According to PBE, a Na substitutional on Zr in ZrFePdSi2 in I-4m2 (1 in every 5 substituted) has a substitutional energy of 2.25 eV. At the PBE level, B substituting for C (site 1 of 2) in W2C in P-31m (1 in 9) shows a substitutional energy of -0.03 eV. According to optB88-vdW, a Cd substitutional on Tl (next to 1 As and 3 P) in TlAlPAs in R3m (1 in every 8 substituted) (remark: doubtful: it includes the strain energy of another functional's geometry) has a substitutional energy of -0.49 eV. According to LAK, Sb substituting for S (next to 3 Mo) in TiMoS2Te2 in P3m1 (1 in 8) (remark: doubtful: it includes the strain energy of another functional's geometry) has a substitutional energy of 1.90 eV. According to PBEsol, a Te substitutional on Cl (site 2 of 2) in Ca6As2Cl3Br3 in P-4m2 (1 in every 6 substituted) has a substitutional energy of 2.79 eV. At the LDA level, a Sn substitutional on As (site 2 of 3) in InAlPAs in Pm (1 in every 6 substituted) (remark: doubtful: it includes the strain energy of another functional's geometry) shows a substitutional energy of 1.84 eV. At the PET-OMAD-S (machine-learned potential) level, Bi substituting for Sn (site 2 of 2) in Si2GeSn in P3m1 (1 in 8) shows a substitutional energy of 0.77 eV. According to PBEsol, a Pb substitutional on W in Ta2WMoN4 in P-6m2 (1 in every 4 substituted) (remark: doubtful: it includes the strain energy of another functional's geometry) has a substitutional energy of 6.63 eV.